Ca4Sb2N (space group I4/mmm) was studied in PET-OMAD-S (machine-learned potential), where its C44 equals 15.99 GPa, its polycrystalline Poisson's ratio ν (Hill average) equals 0.277, its longitudinal wave speed c_L in a polycrystal equals 4.577 km/s, its v_t (polycrystal) equals 2.542 km/s and its Θ_D (elastic) equals 286.9 K.
Within MS-PBEl, a lithium-for-copper substitution (site 3 of 8) in PdCu19 (space group P4/mmm) (5.26% Li) is found to have a DOS within ~0.4 eV of E_F of 0.315 states/eV per atom.
CaScNi2Al4 (space group Amm2) was studied in r²SCAN, where its DOS within ~0.2 eV of E_F equals 0.482 states/eV per atom.
In experiments on undoped La3NbO7 (phase not stated), the band gap is 3.9 eV (powder). Within HSE, a europium-for-lanthanum substitution (6-fold site) in weberite-type La3NbO7 (space group Pnma) (1 in 12) (remark: doubtful) is found to have a calculated maximum bandgap in the neighbourhood of the Fermi energy of 3.333 eV.
CaP4(010) surface (space group P21/c) (10.3 Å film) was studied in LDA (remark: doubtful: it includes the strain energy of another functional's geometry), where its E_surf equals 0.9 J/m^2.
Within r2SCAN+D3(BJ)-ATM, SnTaO3(100) surface (space group C2) (7.7 Å film) is found to have an E_surf of 0.9 J/m^2.
The neutral cobalt vacancy (site 3 of 3) in Ti3Nb3Co7 (space group R3m) (52-atom cell, from the pure elements) was studied in r²SCAN (remark: doubtful), where its ΔE_f equals 2.1 eV.
Within GGA-PBEsol, Cs2LiAgBr4 (space group P4mm) is found to have a photon energy at which the absorption coefficient reaches 10 μm⁻¹ of 3.924 eV, an optical reflectance for 589 nm light of 11.06 %, an optical constant n at 589 nm of 1.996, an optical extinction coefficient at a wavelength of 589 nm of 0.000, an optical constant n at 193 nm of 2.444 and an optical extinction coefficient at a wavelength of 193 nm of 1.077.
Within r²SCAN, Zr substituting for Sr in SrWO4 (space group C2/c) (1 in 4) (remark: doubtful: the moment doesn't fit the electron count, so bands are partly filled on this k-mesh) is found to have a total magnetic moment per cell of 0.956 μ_B and a maximum site-projected spin moment of 0.287 μ_B.
Zr3ZnIn2(110) surface (space group P4/mmm) (8.7 Å film) was studied in vdW-DF-cx (remark: doubtful: it includes the strain energy of another functional's geometry), where its E_surf equals 1.6 J/m^2.
In7P2As2Sb3 (space group R3m) was studied in GGA-PBEsol, where its shear modulus (VRH average) equals 23.27 GPa, its E_VRH equals 60.57 GPa, its C11 equals 85.20 GPa, its C12 equals 36.15 GPa and its C13 equals 29.94 GPa.
VRuCoGa(110) surface (space group F-43m) (4.1 Å film) was studied in MACE-MPA-0 (machine-learned potential), where its E_surf equals 2.0 J/m^2.
Within r²SCAN, Ti3CrRu4(110) surface (space group P4/mmm) (4.3 Å film) (remark: doubtful) is found to have a magnetization M of 0.2 μB per atom.
Within vdW-DF-cx, Sc4Ge2O (space group I4/mmm) is found to have a DOS within ~0.4 eV of E_F of 0.780 states/eV per atom.
Within GGA-PBEsol, the neutral calcium vacancy (9-fold site) in Ca8Bi5S (space group I-4) (28-atom cell) is found to have a DOS within ~0.4 eV of E_F of 0.149 states/eV per atom.
ZrPdSb(001) surface (space group Pnma) (15.8 Å film) was studied in PET-OMAD-S (machine-learned potential), where its E_surf equals 1.5 J/m^2.
NiAu4Zn3(110) surface (space group P4/mmm) (6.6 Å film) was studied in r²SCAN (remark: doubtful), where its DOS within ~0.2 eV of E_F equals 0.525 states/eV per atom.
A strontium-for-lanthanum substitution (18-fold site) in La2CoPd3Ge4 (space group P4mm) (1 in 8) was studied in MACE-MPA-0 (machine-learned potential), where its energy of substitution equals 1.0 eV.
Within optB88-vdW, Sr4Ca3(101) surface (space group I4/mmm) (9.1 Å film) is found to have a vacuum work function of 2.5 eV.
Ti substituting for Al in AgAlTe2 (space group I-42d) (10% Ti) was studied in HSE, where its a-axis length equals 6.377 angstrom, its lattice constant c equals 12.19 angstrom, its average distance from the dopant site to its 4 nearest neighbors equals 2.697 angstrom and its atomic volume change ΔΩ/Ω_0 equals 0.525 %.
Within r²SCAN, Zr3Te2Se (space group R32) is found to have a K_0 of 106 GPa.
Within LDA, the (010) surface of Au6In3Sb2 (space group P21/c) (11.3 Å film) (remark: doubtful: it includes the strain energy of another functional's geometry) is found to have an E_surf of 0.7 J/m^2.
Within GGA-PBEsol, a boron-for-beryllium substitution in BeSnPAs (space group Cc) (1 in 8) is found to have an energy of substitution of 1.4 eV.
The (001) surface of monteponite (CdO) (11.8 Å film) was studied in r²SCAN, where its E_vac − E_VBM equals 5.0 eV.
Within r²SCAN, Sc6RuP2(10-10) surface (space group P-62m) (6.2 Å film) is found to have a DOS within ~0.2 eV of E_F of 1.099 states/eV per atom.
Hf2MoSi2(100) surface (space group P4/mbm) (6.6 Å film) was studied in r²SCAN, where its E_surf equals 2.7 J/m^2.
The (100) surface of In4AlP4Sb (space group Imm2) (8.4 Å film) was studied in HSE, where its average nearest-neighbor distance equals 2.507 angstrom, its extent of the slab's atomic coordinates along the surface normal equals 7.502 angstrom and its closest atom–atom distance equals 2.336 angstrom.
Within HSE, Ba2Ir2BSn2 (space group C2/m) is found to have a DOS within ~0.4 eV of E_F of 0.310 states/eV per atom.
Cs2CaZn2S4 (space group C2/m) was studied in PET-OMAD-S+D3(BJ) (machine-learned potential), where its enthalpy of formation equals -1.4 eV/atom.
Within r2SCAN+rVV10, a two-dimensional structure of IrNi3Se8 (space group P-3m1) (1 layer) is found to have a cleavage energy of 0.6 J/m^2.
Ti2Cu3Al(010) surface (space group Cmmm) (6.3 Å film) was studied in EAM (force field), where its E_surf equals 1.6 J/m^2.
A tin-for-antimony substitution (6-fold site) in a sheet of ordered BiSbS1.5Se1.5 (1 in 12) was studied in HSE12s (remark: doubtful), where its calculated maximum bandgap in the neighbourhood of the Fermi energy equals 0.575 eV and its calculated energy of the lowest unoccupied state relative to the highest occupied state equals 0.575 eV.